First-principles data

We ran ωB97M-V/SMD//B3LYP-D4 on the first transition state in the aqueous cleavage of the Hf-N bond of Hf(NH2)3-NHHf(NH2)3 (a cluster model of a nitrogen-rich nitride of Hf) by F⁻ (3 further explicit waters, etchant at 1 mol/L, a path on which the metal first binds the new group; at this point: Hf-F forms) and found that its Hf-N Wiberg bond order (bond to the leaving group) is 0.53 and its Hf-F Wiberg bond order (forming bond) is 0.04.